{"formula": "the reaction BBB* → B2* + B* on Ru(10-15)", "xc": "RPBE//rev-vdW-DF2", "E_TS − E_IS, with the adsorbed reactant as initial state [eV]": 0.78}
{"formula": "CH3C(O)CHC(CH2)O(a) → CH2C(O)CHC(CH2)O(a) + H(a) on the Mo(111) facet", "xc": "rev-vdW-DF2", "remark": "this method missed its lab check", "E_TS − E_IS, with the adsorbed reactant as initial state [eV]": 0.24}
{"formula": "the reaction CNH* → NH* + C* on Rh(111) precovered with 4.0 C per nm²", "case": "1.01 nm² cell", "xc": "r²SCAN+rVV10//rev-vdW-DF2", "remark": "the same calculation in rev-vdW-DF2 missed its lab check on clean surfaces' barriers; the barrier may be too high, as the path starts above the reactants' lowest state; the layer rearranges into a higher form than its reference, and a lower one may exist; the slab's lower magnetic state isn't used", "E_TS − E_IS, with the adsorbed reactant as initial state [eV]": 1.88, "transition-state energy relative to that on the clean surface, both referenced to the gas phase [eV]": 0.86}